Calculated properties

Q: What does hybrid DFT (HSE06) give for a N atom occupying an O lattice site (NO) (site 2 of 3) in LiLa2MoO6 (space group P21/c) (1 out of 24) (remark: doubtful: the cell may not be fully relaxed)?
A: The mean distance from the doped site to its 2 nearest neighbours is 2.013 Å.

Task: estimate the PET-MAD-S 1.6 (machine-learned potential) result for the (1 0 0) face of BeZnSn2As4 (space group I-4) (5.7 Å slab).
Answer: surface energy 0.83 J/m2

Q: What does DFT-PBEsol give for a (001)-oriented slab of Ta4Au (thickness ≈ 11 Å, indexed as {110} in the underlying cubic cell, V substituted for the outermost Ta)?
A: The mean distance to the nearest neighbour is 2.624 Å, the height between the outermost atoms is 8.375 Å and the distance from a replaced site to the nearest atom of the rest of the film is 2.574 Å.

Task: estimate the DFT (r2SCAN) result for a neutral Ca antisite on the Y site (CaY) in Ca3YPt4 (space group I4/mmm) (cell size N_atoms = 32).
Answer: density of states within about 0.4 eV of the Fermi level 0.261 states/eV per atom

Task: estimate the Stillinger-Weber (force field) result for Cd2Zn6SeS5Te2 (space group Cm).
Answer: shear modulus (Hill average) 33.93 GPa, Young's modulus (Hill average) 88.74 GPa, highest zone-centre vibration of the computed cell 429.0 cm⁻¹, energy of mixing from CdZn3Se3Te and CdZn3S3Te in the Imm2 structure 0.157 meV/atom, Poisson's ratio (Hill average) 0.308 and longitudinal speed of sound in a polycrystal 5.000 km/s

Q: What does DFT-PBEsol give for the (10-11) face of Zr6Mn7 (space group R-3m) (4.2 Å slab)?
A: The surface energy is 2.43 J/m2.

Q: What does TM give for the (11-20) face of Ba2Pt (space group R-3m) (9.0 Å slab) (remark: doubtful: it includes the strain energy of another functional's geometry)?
A: The surface energy is 0.59 J/m2.

Q: What does r²SCAN+SOC give for LiTaRuSi (space group F-43m)?
A: The computed band gap is 0.72 eV.

Task: estimate the TPSSh result for LuScB2O6 (space group R-3) (remark: doubtful: it includes the strain energy of another functional's geometry).
Answer: energy of mixing from LuBO3 and ScBO3 in the R-3c structure -1.429 meV/atom

Task: estimate the DFT (r2SCAN) result for a Sn atom occupying a Ga lattice site (SnGa) (next to 8 Ga, 2 Mg and 2 Zn) in MgZnGa6 (space group P4/mmm) (1 out of 24).
Answer: lattice constant c 8.071 Å and change in volume per atom 2.965 %

Task: estimate the PBEsol+DMFT result for YNi2SiP (space group I4mm).
Answer: largest lasting moment of a d shell in the paramagnet 0.051 μB, largest instantaneous moment of a d shell 0.972 μB and mass enhancement of the quasiparticles 1.156

Q: What does MACE-MPA-0 (machine-learned potential) give for Co3NiAg2Al6 (space group I4mm)?
A: The bulk modulus is 142 GPa.

Task: estimate the rev-vdW-DF2 result for the (100) surface of WPd3 (space group Pmmn) (9.0 Å film).
Answer: work function 5.17 eV

Task: estimate the vdW-DF-cx result for the (1 0 0) face of La5P4Sb (space group C2/m) (12.4 Å slab).
Answer: work function 2.55 eV

Q: What does WC give for the (1 0 0) face of BaCuCrAs2 (space group I-4m2) (8.1 Å slab)?
A: The net moment is 0.60 μB/atom.

Q: What does MVS give for a nanosheet of GeSe (space group R-3m) (N = 2 layers)?
A: The hole mass (harmonic mean over directions) is 0.356 m_e.

Task: estimate the optB86b-vdW result for a neutral Sn antisite on the In site (SnIn) (next to 1 In, 6 Ni and 2 Sn) in Ni2InSn (space group Pmm2) (cell size N_atoms = 24).
Answer: density of states within about 0.4 eV of the Fermi level 0.534 states/eV per atom

Task: estimate the DFT-PBEsol result for the (010) surface of WRhPt3Ni (space group Cmcm) (14.0 Å film).
Answer: surface energy 1.70 J/m2

Q: What does HSE03 give for a nanosheet of SbAt3 (space group R-3) (N = 2 layers)?
A: The electron affinity is 4.11 eV.

Q: What does Stillinger-Weber (force field) give for ZnCd3SSeTe2 (space group Pm)?
A: The transverse speed of sound in a polycrystal is 2.137 km/s and the elastic Debye temperature is 232.3 K.

Q: What does DFT (r2SCAN) give for the (1 1 0) face of Fr2TlRhF6 (space group Fm-3m) (13.1 Å slab)?
A: The electron affinity is 3.03 eV.

Task: estimate the DFT (LDA) result for the (1 0 0) face of Zr2PdH2 (space group I4/mmm) (9.5 Å slab).
Answer: density of states within about 0.2 eV of the Fermi level 0.722 states/eV per atom

Task: estimate the DFT (r2SCAN) result for a C atom occupying a N lattice site (CN) (next to 6 Sc) in ZrSc3N4 (space group Pm-3m) (1 out of 16) (remark: doubtful).
Answer: density of states within about 0.4 eV of the Fermi level 0.136 states/eV per atom

Q: What does SevenNet-0+D3(BJ) (machine-learned potential) give for a Bi atom occupying a Sn lattice site (BiSn) (site 2 of 2) in K3AuSn4 (space group Pmmn) (1 out of 16)?
A: The substitution energy is 0.07 eV.

Task: estimate the DFT-PBEsol result for Y2AgSe (space group Cmcm) (remark: without LO-TO splitting).
Answer: top optical phonon 208 cm-1

Q: What does DFT (r2SCAN) give for the (1 0 0) face of ZrTiSn (space group P4/nmm) (9.9 Å slab)?
A: The density of states within about 0.2 eV of the Fermi level is 1.242 states/eV per atom.

Q: What does DFT (r2SCAN) give for the (11-20) face of Nb3WCN3 (space group P3m1) (4.4 Å slab)?
A: The mean distance to the nearest neighbour is 2.092 Å, the distance between the film's outermost nuclei is 2.856 Å and the shortest distance between two atoms is 2.030 Å.

Task: estimate the DFT (r2SCAN) result for the (11-20) face of PdNi3In6 (space group P3m1) (8.8 Å slab) (remark: doubtful).
Answer: density of states within about 0.2 eV of the Fermi level 0.418 states/eV per atom

Task: estimate the DD-r²SCANH result for a neutral vacancy on the Li sublattice (VLi) in Fr2LiInCl6 (space group Fm-3m) (cell size N_atoms = 40) (remark: doubtful).
Answer: net spin moment of the cell 1 μB

Task: estimate the optPBE-vdW result for a neutral Ti-on-Co antisite (next to 6 Co, 2 Ru, 2 Ti and 2 W) in TiWRu3Co3 (space group P4mm) (32-atom cell, from the pure elements) (remark: doubtful: it includes the strain energy of another functional's geometry).
Answer: defect formation energy 0.30 eV

Q: What does PBEsol+DMFT give for the (11-20) face of MgLaNi2Si2 (space group P-3m1) (6.1 Å slab)?
A: The largest lasting moment of a d shell in the paramagnet is 0.059 μB, the largest instantaneous moment of a d shell is 0.959 μB and the mass enhancement of the quasiparticles is 1.107.

Task: estimate the DFT (r2SCAN) result for Zr substituting for Ti (site 2 of 2) in Bi2Ti4O11 (space group C2/m) (1 in 8) (remark: doubtful: it includes the strain energy of another functional's geometry).
Answer: substitution energy -0.71 eV